compound; space group; theory; electron occupation of the 2p subshell per nitrogen atom; occupied N 2p band centre relative to the VBM [eV]; electron occupation of the 3p subshell per sulfur atom; occupied S 3p band centre relative to the VBM [eV]
C9H10N4O2S; No. 2; r²SCAN+rVV10; 3.2; -6.33; 4.4; -1.29